PBEsol on r²SCAN+rVV10 geometries predicts that a wurtzite-structured Ga0.67Sc0.33N(0001) thin film with tungsten-terminated WN(0001) top and bottom electrodes shorted together (8 cation planes thick, ordered alloy with zigzag chains of the rarer cation, NiAs-type WN strained to fit the film, single domain) (remark: the same calculation in HSE06 missed its lab check; an interface reacted) has a Schottky barrier for electrons Φ_Bn (P away from the contact) of 0.88 eV, an n-type Schottky barrier with polarisation pointing towards the interface of 0.86 eV, a hole injection barrier at the electrode from which the polarization points away of 2.13 eV and a φ_Bp at the interface where P points from the film into the electrode of 2.15 eV.
ωB97M-V//ωB97X-D3(BJ) predicts that the gas-phase formation of Ga(CH3O)3 and HF from Ga(CH3O)2F and CH3OH by protonolysis has a Δ_rH(298 K) of 29.5 kJ mol⁻¹, a ΔG_rxn (100 °C, 1 bar) of 35.6 kJ mol⁻¹, a ΔG_rxn (200 °C, 1 bar) of 37.8 kJ mol⁻¹, a ΔG_rxn (300 °C, 1 bar) of 40.0 kJ mol⁻¹ and a ΔG_rxn (400 °C, 1 bar) of 42.1 kJ mol⁻¹.
DFT-PBEsol gives the band of the antisymmetric Mo-Cl stretch of Cl bonded to Co and Mo (one mode per cell) at the reacting site after the step MoCl5 → MoCl4* + Cl* on clean Co(0001) (0.8 nm² cell) (remark: not checked against measurements; the product may have lower forms) an absolute IR intensity A per cell (E-field perpendicular to the surface) of 0.4 km/mol.
PW6B95-D3(BJ)//ωB97X-D3(BJ) predicts that an intermediate of the gas-phase ligand exchange NiCp(NO) + AlCl3 → NiCl(NO) + AlCpCl2 (singlet, with both the old and the new bonds) (remark: not checked against measurements; spin-contaminated) has a H − H(separated reactants) at 298 K of -42.2 kJ mol⁻¹.
HSE06 on r²SCAN geometries predicts that an O atom (bonded to 3 Ga; 2.02 Å from the defect) at an O vacancy (charge 0; the missing O was bonded to 3 Ga; nearest metals Ga at 1.5 Å, Ga at 1.6 Å, Ga at 2.1 Å, Ga at 3.3 Å and Ga at 3.4 Å) in amorphous InGaO_x (In/Ga = 1/5) (remark: such values missed their lab check; a learned potential made the glass) has an oxygen-17 quadrupolar coupling C_Q of -6.65 MHz.
HSE06 ΔSCF on r²SCAN+rVV10 geometries gives a W atom (bonded to 6 F, and to Ge of the surface) of intact adsorbed WF6 on pristine p(2×2)-reconstructed Ge(100) with buckled dimers (coverage 0.78 per nm²) (remark: not checked against measurements; partly dissociated, with a bond stretched by over 18%; less sure, as electrons probably drifted into a level that the hole pulls down; less sure for a transition metal in a compound) an E_B(W 4f7/2) − E_B(W 4f7/2 of W bonded to 6 F in gas-phase WF6) of -5.74 eV.
r²SCAN molecular dynamics predicts that the recoil ejection of H2O from the surface of rearranged form of bare monoclinic HfO2(001), then modified (added HCl: 11.4 per nm²) (kick along the outward normal to the group H2O as a whole, which has 1 O-Hf bond to the surface and whose O lies 2.31 Å below the highest atom, 1.06 nm² cell at 0 K, one trajectory after a recoil of 1.796 eV) (remark: may be off, as the trajectory didn't conserve energy well) has an E_kin,⊥(H2O) at t = 11.8 fs of 1.62 eV, an E_kin,⊥(H2O) at t = 25.3 fs of 1.21 eV, an E_kin,⊥(H2O) at t = 40.3 fs of 0.80 eV, an E_kin,⊥(H2O) at t = 59.8 fs of 0.46 eV, an E_kin,⊥(H2O) at t = 85.3 fs of 0.26 eV and an E_kin,⊥(H2O) at t = 119.8 fs of 0.16 eV.
CCSD(T)//ωB97X-D3(BJ) predicts that the gas-phase reaction of AlH(CH3)2 with CH3C(O)OH giving AlH(CH3C(O)O)(CH3) and CH4 has a Δ_rH(298 K) of -223.2 kJ mol⁻¹.
DFT (r2SCAN) gives InN [P63mc] (wurtzite structure, in tension along [10-10], other stresses relaxed) a true axial stress σ_t under 1% tensile strain of 1.61 GPa, a true axial stress σ_t under 2.5% tensile strain of 4.05 GPa, a true axial stress σ_t under 5% tensile strain of 8.19 GPa, a true axial stress σ_t under 7.5% tensile strain of 12.2 GPa, a true axial stress σ_t under 10% tensile strain of 16.0 GPa and a true axial stress σ_t under 12.5% tensile strain of 19.5 GPa.
hybrid DFT (HSE06) gives the (Mg_In–Zr_In) defect complex in bixbyite In2O3 (charge +1, spin 1/2, on the In site with 6 O at a mean 2.18 Å and the In site with 6 O at a mean 2.19 Å, about C1 symmetry, nucleus: In with 6 O at 2.13 to 2.19 Å, 2.19 Å from the atom with the most spin) (remark: the isotropic part lacks core polarization) a principal ¹¹⁵In hyperfine coupling constant of smallest magnitude of -154 MHz, an intermediate-magnitude principal value of the ¹¹⁵In hyperfine tensor of -155 MHz and a largest-magnitude principal value of the ¹¹⁵In hyperfine tensor of -167 MHz.
LAK on r²SCAN geometries predicts that an In atom (bonded to 6 O; 3.37 Å from the defect) at an O vacancy (charge +2; the missing O was bonded to 2 In and 1 Ga; nearest metals Ga at 2.0 Å, In at 2.0 Å, In at 2.5 Å, In at 3.4 Å and In at 3.4 Å) in amorphous InGaO_x (In/Ga = 2/1) (remark: such values missed their lab check, which had only other elements; a learned potential made the glass) has a ¹¹⁵In NMR quadrupolar coupling parameter C_Q of 107 MHz.
transition-state theory with Eckart tunneling on ωB97M-V//ωB97X-D3(BJ) predicts that the gas-phase oxidative addition Ir(hfac)(CO)2 + CH3OH → IrH(CH3O)(hfac)(CO)2 (hfac: hexafluoroacetylacetonate) (remark: this method missed its lab check on rates; may be far slower at low pressure) has a log₁₀[k_∞(100 °C)/(cm³ molec⁻¹ s⁻¹)] of -35.6, a log₁₀[k_∞(200 °C)/(cm³ molec⁻¹ s⁻¹)] of -31.2, a log₁₀[k_∞(300 °C)/(cm³ molec⁻¹ s⁻¹)] of -28.3 and a log₁₀[k_∞(400 °C)/(cm³ molec⁻¹ s⁻¹)] of -26.2.